Calculated properties

According to r2SCAN+D3(BJ), In2Sb2Te5S [Cm, no. 8] has a volume per atom of 30.9 Å3/atom.
According to DFT-HSE06, a (010)-oriented ScNbCo2Sb2 surface [Pmn21, no. 31] (film 8.4 angstroms in thickness) has a surface energy per unit area of 2.08 J/m^2.
According to r2SCAN+SOC, the (010) surface of Au4Al [Cmmm] (19.5 Å film) has a work function Φ of 5.04 eV.
According to r2SCAN+rVV10, a sheet of Bi2Sb2S3Te3 has an ionization potential of 5.22 eV.
At the rVV10 level, PdNb2Te6 [C2/m, no. 12] shows a density of states N(E) averaged over approximately EF ± 0.4 eV of 0.372 states/eV per atom.
At the vdW-DF-cx level, RhZn8 [I4/mmm] (remark: doubtful: it includes the strain energy of another functional's geometry) shows a formation energy per atom of -0.12 eV/atom.
According to r2SCAN+rVV10, Pb5CdS6 [C2/m, no. 12] has a calculated min. direct gap of 1.108 eV.
At the SevenNet-l3i5 (machine-learned potential) level, AgAuAl2O4 [P-6m2, no. 187] (remark: without LO-TO splitting) shows a highest optical phonon frequency at Γ of 668 cm^-1.
According to DFT-HSE06, a (11-20)-oriented Na4CdAs2 surface [R-3m, no. 166] (film 10.2 angstroms in thickness) has a surface energy per unit area of 0.35 J/m^2.
At the DFT-PBEsol level, Ba2Mg6SiGe2 [Amm2, no. 38] shows a density of states N(E) averaged over approximately EF ± 0.4 eV of 0.395 states/eV per atom and a Ba2Mg6Ge3–Ba2Mg6Si3 mixing energy (P-62m endmembers as reference) of -0.022 meV atom⁻¹.
At the DFT-PBEsol level, a neutral vacancy on the aluminum sublattice (V_Al) (14-fold site) in NdFe4Al8 [I4/mmm, no. 139] (26 atoms/cell) shows a density of states N(E) averaged over approximately EF ± 0.4 eV of 1.085 states/eV per atom, a spin polarization ratio near the Fermi energy of 17.27 %, a net spin magnetisation per cell of 17.31 Bohr magnetons and a highest spin magnetic moment among all atomic sites of 2.906 Bohr magnetons.
According to DFT-HSE06, CaPdAl6 [P4/mmm, no. 123] has a density of states N(E) averaged over approximately EF ± 0.4 eV of 0.244 states/eV per atom.
According to DFT-PBEsol, a (100)-oriented HgTlCl surface [P4/nmm, no. 129] (film 10.9 angstroms in thickness) has a surface energy per unit area of 0.23 J/m^2.
At the DFT-r2SCAN level, the (100) surface of SnGe3 [P2/m] (13.6 Å film, hydrogen-capped) (remark: doubtful: a label or description may not fit the structure that was computed) shows an electron affinity of 4.29 eV.
At the LAK level, Cd2Hg2SSe3 [Amm2, no. 38] shows an orientationally averaged effective hole mass (harmonic average) of 0.147 m0.
At the DFT-HSE06 level, a (10-10)-oriented MnCu4In surface [P63mc, no. 186] (film 4.2 angstroms in thickness) (remark: doubtful: the result may have an error that comes from the set-up or the analysis) shows a highest spin magnetic moment among all atomic sites of 4.458 Bohr magnetons.